Simulation summary

r2SCAN+D3(BJ)-ATM run on ordered Hg0.25Zn0.75Se0.25Te0.75 in Pmm2, #25 finished: wavenumber of the lowest-lying optical phonon at the Brillouin zone centre (negative if imaginary) = 26.22 cm-1
HSE06 run on SrAu2Si2 in I4/mmm, #139 finished: wavenumber of the lowest-lying optical phonon at the Brillouin zone centre (negative if imaginary) = 47.19 cm-1
MACE-MPA-0+D3(BJ) (machine-learned potential) run on ordered BiSbS0.5Se0.5Te2 in Cm, #8, +2% axial strain in the [001] direction finished: wavenumber of the lowest-lying optical phonon at the Brillouin zone centre (negative if imaginary) = 42.08 cm-1
SevenNet-l3i5 (machine-learned potential) run on RuSi (ruthenium monosilicide) in Pnma, #62, fixed PtSi cell finished: wavenumber of the lowest-lying optical phonon at the Brillouin zone centre (negative if imaginary) = 93.07 cm-1
PET-OMAD-S (machine-learned potential) run on TiNbVW in F-43m, #216, (001)-plane biaxial strain: +1.5%, cell clamped out of plane finished: wavenumber of the lowest-lying optical phonon at the Brillouin zone centre (negative if imaginary) = 138.3 cm-1
PBEsol run on CoCu3Al2 in Cmmm finished: wavenumber of the lowest-lying optical phonon at the Brillouin zone centre (negative if imaginary) = 147.8 cm-1
HSE06 run on L21 NbCo2Al, (001) plane strained biaxially by +0.8% finished: wavenumber of the lowest-lying optical phonon at the Brillouin zone centre (negative if imaginary) = 208.3 cm-1
r2SCAN run on wolframite-type magnesium tungsten oxide in P2/c, #13, (001) plane strained biaxially by +1% finished: wavenumber of the lowest-lying optical phonon at the Brillouin zone centre (negative if imaginary) = 94.72 cm-1
PBEsol+D3(BJ)+SOC run on wurtzite MgSe in P63mc, -4.5% biaxial strain in the (10-10) plane, other dimensions held finished: wavenumber of the lowest-lying optical phonon at the Brillouin zone centre (negative if imaginary) = 36.36 cm-1
PBEsol run on FrCsAt2 in P4/mmm, #123, (001)-plane biaxial strain: +1.6%, cell clamped out of plane finished: wavenumber of the lowest-lying optical phonon at the Brillouin zone centre (negative if imaginary) = 27.90 cm-1, ⟨ε_∞⟩ = 3.875, n_avg (long-wavelength limit, mean over directions) = 1.968, double refraction (n_e − n_o) = 0.000
MACE-MPA-0+D3(BJ) (machine-learned potential) run on BiSbAlS4Br in Cm, #8, (001) plane strained biaxially by -1.6% finished: wavenumber of the lowest-lying optical phonon at the Brillouin zone centre (negative if imaginary) = 50.36 cm-1
PBEsol run on Sr3CuAg2As3 in R32, #155, under 6 GPa finished: wavenumber of the lowest-lying optical phonon at the Brillouin zone centre (negative if imaginary) = 70.27 cm-1